DFT results

Li₂Sr₂CTe (Pmn2₁)
functional: MACE-MPA-0 (machine-learned potential)
remark: doubtful: it relaxed to a cell whose proportions differ from the given one's by over 8%
Voigt–Reuss–Hill shear modulus: 16.86 GPa
Young's modulus (Voigt–Reuss–Hill average): 42.69 GPa